DFT results

t-phase ZrO2 (P42/nmc) doped with 6.25% Sc (cation-site basis) and 3.12% H (anion-site basis), stress-free, one quasi-random Zr30Sc2O62H2 cell by LDA (remark: not checked against measurements) → tr(ε∞)/3 5.61
strontium and tantalum co-doped ZrO2, monoclinic P21/c polymorph, 6.25% and 12.5% of cation sites respectively, stress-free, one quasi-random Zr26Ta4Sr2O64 cell by r²SCAN+rVV10 (remark: not checked against measurements) → tr(ε∞)/3 4.91
P42/nmc tetragonal HfO2 containing 12.5% scandium and 6.25% molybdenum on the metal sites, stress-free, one quasi-random Hf26Sc4Mo2O64 cell by r²SCAN (remark: not checked against measurements; the tetragonal cell is distorted, and is tetragonal only on average) → tr(ε∞)/3 4.87
tetragonal (P42/nmc) HfO2 with Si on 6.25% of the cation sites and Ti on 6.25% of the cation sites, stress-free, one quasi-random Hf28Si2Ti2O64 cell by r²SCAN+rVV10 (remark: not checked against measurements; the tetragonal cell is distorted, and is tetragonal only on average; the cell is held, and may deform if free) → tr(ε∞)/3 4.76